Calculated properties

Q: What does GFN1-xTB (tight binding) give for GeSi3C4 (P-4m2) (+3% uniaxial strain along [001])?
A: The strain-induced change in total energy is 7.660 meV/atom and the applied uniaxial stress (σ > 0 for tension) is 7.228 GPa.

Task: estimate the PET-OMAD-S (machine-learned potential) result for Sn2GeSi (P-4m2) (-1% biaxial strain in the (001) plane).
Answer: strain-induced change in total energy 1.377 meV/atom and direction-averaged in-plane stress σip (positive for tension) -0.803 GPa

Task: estimate the DFT-PBEsol result for Si2CN4 (Aea2) (-0.5% biaxial strain in the (001) plane).
Answer: strain-induced change in total energy 0.853 meV/atom and direction-averaged in-plane stress σip (positive for tension) -2.025 GPa

Q: What does DFT-PBEsol give for MgHg3ZnTe5 (R3m) (+2.4% uniaxial strain along [11-20], other dimensions held)?
A: The strain-induced change in total energy is 3.675 meV/atom and the applied uniaxial stress (σ > 0 for tension) is 1.472 GPa.

Task: estimate the MACE-MPA-0 (machine-learned potential) result for trigonal GaPbIO6 (No. 149) ((0001)-plane biaxial strain: +0.5%).
Answer: strain-induced change in total energy 0.524 meV/atom and direction-averaged in-plane stress σip (positive for tension) 1.146 GPa

Q: What does Stillinger-Weber (force field) give for 4H-ZnS (P63mc) (+1% uniaxial strain along [11-20])?
A: The strain-induced change in total energy is 0.347 meV/atom and the applied uniaxial stress (σ > 0 for tension) is 0.556 GPa.

Task: estimate the DFT-r2SCAN result for cubic BaF2 (No. 225) ((110)-plane biaxial strain: -1.6%).
Answer: strain-induced change in total energy 3.874 meV/atom and direction-averaged in-plane stress σip (positive for tension) -1.672 GPa

Task: estimate the PET-MAD-S 1.6 (machine-learned potential) result for scheelite LuVO4 ((110)-plane biaxial strain: +0.5%).
Answer: strain-induced change in total energy 0.420 meV/atom and direction-averaged in-plane stress σip (positive for tension) 1.175 GPa

Q: What does SCAN+rVV10 give for H2HgNCl (Pmma) (-0.5% uniaxial strain along [010])?
A: The strain-induced change in total energy is 0.046 meV/atom and the applied uniaxial stress (σ > 0 for tension) is -0.109 GPa.

Task: estimate the rev-vdW-DF2 result for NaIn2GaI4 (P2/m) (+1.5% uniaxial strain along [001]).
Answer: strain-induced change in total energy 0.351 meV/atom and applied uniaxial stress (σ > 0 for tension) 0.200 GPa

Q: What does PET-MAD-S 1.6 (machine-learned potential) give for orthorhombic ordered Mg0.75Zn0.25O (No. 65) (ε_biax = +3.6% in the (001) plane, all other strains zero)?
A: The strain-induced change in total energy is 28.07 meV/atom and the direction-averaged in-plane stress σip (positive for tension) is 12.30 GPa.

Task: estimate the DFT-r2SCAN result for tetragonal ordered Ge0.125Si0.875 (No. 115) (uniaxial strain ∥ [001]: -4.5%, transverse dimensions constant).
Answer: strain-induced change in total energy 21.82 meV/atom and applied uniaxial stress (σ > 0 for tension) -7.654 GPa